Computed values

With r2SCAN, we obtain for TiNiGa (P6̄m2, hexagonal) a real part of the dielectric function at 633 nm of 6.0 and an imaginary part of the relative permittivity at 633 nm of 22.

With r2SCAN, we obtain for Sr₁₁Os₄O₂₄ (C2/c, monoclinic) a calculated bandgap energy of 0.23 eV.

With r2SCAN shifted to the HSE06 gap, we obtain for Sr₂SnO(PO₄)₂ (C2/c, monoclinic) a direct absorption edge (α = 1 μm⁻¹) of 6.04 eV, a calculated absorption onset relative to the band gap of 0.48 eV, a direct absorption edge (α = 10 μm⁻¹) of 6.88 eV, a 589 nm absorption coefficient due to k-conserving transitions of 0.00 per μm and a maximum theoretical PV efficiency for a 0.5-micrometer-thick absorber (direct absorption only) of 0.0 %.

With r2SCAN+rVV10 shifted to the HSE06 gap, we obtain for MgV₂O₂F₈ (C2/m, monoclinic) a direct absorption edge (α = 1 μm⁻¹) of 5.46 eV, a calculated absorption onset relative to the band gap of 0.03 eV, a direct absorption edge (α = 10 μm⁻¹) of 6.31 eV, a 589 nm absorption coefficient due to k-conserving transitions of 0.00 per μm and a maximum theoretical PV efficiency for a 0.5-micrometer-thick absorber (direct absorption only) of 0.0 %.

With r2SCAN, we obtain for NdP5O14 (P21/c) a bulk modulus B of 57 GPa.

With r2SCAN, we obtain for the 119Sn Mössbauer effect in LaZn₂Sn₂ (I4/mmm, tetragonal) a Sn IS vs. CaSnO₃ or SnO₂ of 1.94 mm/s, an electric quadrupole splitting at the tin nucleus of -1.09 mm/s, a V_zz(Sn) of 13.2 ×10²¹ V/m² and an EFG asymmetry (Sn) of 0.00.

Calculations on NpI4Cl (I4/m) with r2SCAN+rVV10 yield a calculated minimum vertical gap between the valence and conduction bands of 0.53 eV and a bandgap calculated with spin–orbit coupling (SOC) of 0.58 eV.

With r2SCAN, we obtain for Mg₂Pt₅CuB₂ (P4/mbm, tetragonal) a bandgap calculated with spin–orbit coupling (SOC) of 0.00 eV.

Calculations on Ti3SBr4Cl3 (P3) with r2SCAN+U+rVV10 yield a formation energy from the elements of -1.59 eV atom⁻¹.

Calculations on Au₂Zn₂Bi (I4/mmm, tetragonal) with r2SCAN yield a mean Au Bader volume of 22.9 Å3, a mean Zn Bader volume of 13.5 Å3 and a mean Bi Bader volume of 24.7 Å3.

With r2SCAN, we obtain for Ca₂Sc₂CBi₂ (I4/mmm, tetragonal) a color coordinate L* of 71, a CIE 1976 a* coordinate of -7, a CIELAB b* of 0.00 and a C*_ab of 7.

Calculations on Gd2TeO6 (P212121) with r2SCAN yield an effective mass of holes in the c direction of 13 m_0, an effective mass of holes in the a direction of 20 m_0 and a hole effective mass along b of 20 m_0.